DFT results

Mn5Ga (Cmmm) by MACE-MPA-0 (machine-learned potential) (remark: doubtful: it relaxed to a cell whose proportions differ from the given one's by over 8%; without LO-TO splitting) => maximum zone-center phonon frequency (no LO-TO splitting) 248 1/cm